First-principles data

Crystal, Case, Theory, Remark, net Ru growth per cycle at 300 °C [atoms/nm²], net Ru growth per cycle at 400 °C [atoms/nm²]
thermal ALD of Ru on the Ru(0001) surface from cyclopentadienyl ethyl(dicarbonyl)ruthenium and CH₃CH(CH₃)OH, "doses: 10 Pa for 2 s then 100 Pa for 10 s, with 5 s purges", a mean-field microkinetic model on RPBE//rev-vdW-DF2 (worse than guessing on published processes), "this model missed its lab check; the model has no sink for the precursor's carbon, so any that stays limits growth; no growth of Ru, with solid C favoured; that may be false, as this functional puts deposition too far uphill", 0.00, 0.00